Calculated properties

We ran PBE+U on Ag₁₀CoPb₃O₁₂ (space group #5) and found that its V/N is 15.0 Å^3/atom.